Computed values

crystal  symmetry  case  method  remark  result
Ir(111), with a quarter layer of O in fcc hollows (2×2)  -  Si atom (in C4H12N2Si; bonded to 2 N, and to O and Ir of the surface) of reacted SiH2(NMe2)2 (split into C4H12N2Si (on Ir and O), H (on O) and H (on Ir)), coverage 0.98 per nm²  PBEsol ΔSCF on r2SCAN+rVV10 geometries  its lab check passed, but had no case like this; other products may be lower  binding energy of the Si 2p3/2 photoemission line (zero at the Fermi level, calibrated using one measured line) 100.79 eV
interstitial O near the a-HfO2/a-InGaZn4O7 interface  -  a-InGaZn4O7 at 0.1 Å from interface 2, charge state +2: 2 O, charge state -2: 1 Ga + 1 Hf + 1 Zn  HISS  one site in one model; shallow levels aren't counted  stable charge state q at E_F = E_V (amorphous InGaZn4O7) 2 e; stable charge q with the Fermi energy at the amorphous InGaZn4O7 conduction-band edge -2 e
rhombohedral Pb2ZrTiO6  R3m, no. 160  Re at the Ti position (ReTi)  HSE  spin-orbit coupling matters here, and is left out; less sure for a partly filled d or f shell; the host's gap is unsure  (+2/+3) charge transition level above the VBM 1.74 eV; (+2/+3) charge transition level below the CBM 2.18 eV
GaN  -  Sr at the Ga position (SrGa), charge +1, spin 1, about Cs symmetry, nucleus: Ga with 4 N at 1.92 to 1.96 Å, 1.96 Å from the atom with the most spin, mean of 2 alike  r2SCAN on HSE06 geometries  the isotropic part lacks core polarization; in a test radical the isotropic part was over 25% off the all-electron value  ⁶⁹Ga isotropic hyperfine coupling -43.8 MHz; dipolar hyperfine coupling T(⁶⁹Ga) (A∥ = A_iso + 2T) 1.08 MHz
bare InAs(110)  -  etch step *InF + F2(g) → *InF-F + F (on 1 As), where F is shared with In (F2 splitting its F-F bond; once the site has reacted with 1 F2), 1.57 nm² cell  RPBE//r2SCAN+rVV10  not checked against measurements; a barrierless path may exist; a higher saddle may lie on the way; a lower path may exist; the saddle covers only a later part of the step  activation energy from the initial state 0.26 eV; apparent activation barrier relative to the separated reactants -4.90 eV
MgO  -  N at the O position (NO), net magnetization 2 μB (q = +1), 1 μB (q = 0)  DD-r2SCAN  such barriers missed their lab check, and real ones can be far lower  Marcus barrier for hole capture in charge state 0 0.13 eV
a-Al2O3 (7.2 OH/nm²)  -  band of the Al-O stretch of OH bonded to Al (mixed with the antisymmetric Al-O stretch of OH bonded to three Al; the 3rd highest in wavenumber of 3 such; one mode per cell), 1.1 nm² supercell  r2SCAN+rVV10  not checked against measurements; one small patch, and a learned potential made the glass; less sure, as it couples to atoms that were held  infrared band strength per cell for out-of-plane polarisation 58 km/mol
Al3Sc  Pm-3m  randomly placed Ag atoms on Al sites, 2.9 per 100 lattice sites, or 4% of the Al sites  LDA on PBEsol geometries  -  density of states at the Fermi level 0.32 states/(eV atom)